At the r2SCAN level, LiEuMo₂O₈ (P2/c) shows a calculated band gap of 0.5 eV.
According to HSE06, stillwellite-type calcium borophosphate has a calculated band gap of 7.4 eV.
According to r2SCAN, Ti₇Cr₆ (C2/m) has a calculated band gap of 0.0 eV.
At the HSE06 level, Rb2RuBr6 (Fm-3m) shows a calculated band gap of 1.5 eV.
According to r2SCAN, YPt₇Si₂ (I4/mmm) has a calculated band gap of 0.0 eV.
According to GW (G₀W₀@r2SCAN), HgCdTe2 (I-42d) has a calculated band gap of 0.7 eV.
According to HSE06, C₁₈H₃₂N₈O₆PtS₄ (P-1) has a calculated band gap of 2.0 eV.
According to GW (G₀W₀@r2SCAN), CaBi₂SnO₆ (R3) has a calculated band gap of 4.5 eV.
At the HSE06 level, Ba3Nb2O2(PO4)4 (P-1) shows a calculated band gap of 4.9 eV.
According to r2SCAN+rVV10, RbSm2CuSe4 (Cmcm) (remark: 4f levels left out) has a calculated band gap of 1.0 eV.
At the r2SCAN+rVV10 level, Cs₂PdBr₃Cl (Amm2) shows a calculated band gap of 1.7 eV.
At the HSE06 level, Ag₂TeO₅ (Cc) shows a calculated band gap of 1.3 eV.
At the HSE06 level, Na₂PmYF₈ (I-4m2) (remark: 4f levels left out) shows a calculated band gap of 9.2 eV.
According to HSE06, LiRhO2 (Fd-3m) has a calculated band gap of 3.4 eV.
At the HSE06 level, Sc₅NSe₄ (I4/m) shows a calculated band gap of 0.0 eV.
According to HSE06, In₂UCl₆ (P2₁/c) has a calculated band gap of 3.0 eV.
According to HSE06, Cs₂AuCl₅ (I4mm) has a calculated band gap of 1.7 eV.
At the HSE06 level, Yb₂SnGe₂ (P4/mbm) shows a calculated band gap of 0.0 eV.
According to HSE06, K₆EuI₈ (Fm-3m) has a calculated band gap of 3.6 eV.
According to HSE06, C₈H₁₀ (P2₁/c) has a calculated band gap of 5.2 eV.
At the HSE06 level, Cs₂UNp₂Te₆ (C2/m) shows a calculated band gap of 1.2 eV.
At the HSE06 level, C₆H₁₄Cl₂N₈Sn (P2₁/c) shows a calculated band gap of 5.8 eV.
At the HSE06 level, CsPuTaO₆ (Imma) shows a calculated band gap of 2.5 eV.
At the r2SCAN level, Nb₁₃V₃ (Amm2) shows a calculated band gap of 0.0 eV.
According to HSE06, Ba₂PdO₂F₂ (I4/mmm) has a calculated band gap of 0.4 eV.
According to r2SCAN, LiAlS2 (Pna21) has a calculated band gap of 4.8 eV.
At the HSE06 level, C₁₂H₁₄AgF₆N₆P (C2/c) shows a calculated band gap of 3.0 eV.
At the r2SCAN level, YIrAl4 (Pmma) shows a calculated band gap of 0.0 eV.
According to r2SCAN+U+rVV10, KCu2TcCl8 (P-1) has a calculated band gap of 0.4 eV.
At the HSE06 level, TiTcRhGe (F-43m) shows a calculated band gap of 0.6 eV.
At the r2SCAN+rVV10 level, SnGe₅Te₇ (Cmc2₁) shows a calculated band gap of 0.0 eV.
At the r2SCAN+rVV10 level, Rb3SI (Pnma) shows a calculated band gap of 2.1 eV.